{"formula": "the reaction CC(O)CHCO* → CHC(C)O* + CO* on Mo(111)", "xc": "r2SCAN+rVV10//rev-vdW-DF2", "remark": "not checked against measurements", "ΔrE for separately adsorbed species [eV]": -0.16}
{"formula": "a-Si3N4 slab terminated by NH2 (4.3 nm⁻²) and NH (4.3 nm⁻²)", "case": "reaction Ru(dmbd)(CO)3 → RuC9H10O3(NH2)* (in which the surface's Si-N bond parts, with what it took from the surface in brackets; Ru(dmbd)(CO)3 = tricarbonyl(2,3-dimethylbutadiene)ruthenium), 1.16 nm² cell", "xc": "optB88-vdW//r2SCAN+rVV10", "remark": "not checked against measurements; its edge-sharing tetrahedra may be unusually reactive; one patch of a glass that a learned potential made; the slab has a lower form", "E(adsorbed products) − E(separated reactants) [eV]": -0.64}
{"formula": "the reaction CCCCC* → CCC* + C2* on Ni/Si-terminated NiSi(111)", "xc": "rev-vdW-DF2", "remark": "not checked against measurements; the surface itself rearranges", "ΔrE for separately adsorbed species [eV]": -0.57}
{"formula": "otherwise H-passivated 4H-SiC(11-20)", "case": "reaction C2H5* → H* + C2H4(g) (β-hydride elimination; the group's β H atom goes to the Si atom that bore the alkyl) at two bonded surface atoms (Si-C2H5 and C-H), 1.07 nm² cell", "xc": "HSE06-D3(BJ)//r2SCAN+rVV10 with a ωB97M-V cluster correction", "remark": "not checked against measurements", "energy of reaction to the separated products [eV]": 1.53, "energy of reaction to the adsorbed products (desorption not included) [eV]": 1.30, "energy of desorption of the gaseous product [eV]": 0.23}